Simulation summary

A N_i center in monoclinic hafnium zirconium oxide HfZrO4 (Pc) (polar orthorhombic phase, Hf and Zr in alternate (001) planes, charge 0, spin 1/2, about C1 symmetry, nucleus: O with 2 Hf at 2.06 to 2.16 Å and 1 Zr at 2.11 Å, 2.59 Å from the atom with the most spin) was studied in DFT-HSE06, where its Fermi contact hyperfine coupling a_iso of ¹⁷O equals -15.2 MHz, its oxygen-17 anisotropic hyperfine constant b, defined by A∥ = a + 2b equals -4.87 MHz, its ¹⁷O CQ equals 1.83 MHz, its electric field gradient asymmetry parameter equals 0.04, its Voronoi spin population of the atom equals 0.028 electrons and its s-orbital spin population in the atom's PAW sphere equals 0.002 electrons.